Calculated properties

[LDA against the same structure relaxed again] CsCl-type NiGa, compare: structure: LDA energy relative to the lower-energy structure reported for its trial = 22 meV atom⁻¹